Computed values

Calculations on trigonal PbAg2S2 [P-3m1] with PBE0+SOC yield a computed lowest direct bandgap of 1.459 eV.
With PET-OMat-S (machine-learned potential), we obtain for tetragonal Mg2LaInSi [I4mm] a minimum optical phonon frequency ω_min at the Γ point (imaginary modes negative) of 91.44 cm^-1.
Calculations on monoclinic SrAgI2Br [C2] with PBEsol yield a B_0 of 23 GPa.
With r2SCAN, we obtain for hexagonal Ti3Co2In3 [P-62m] a cell volume per atom of 16.4 Å3/atom.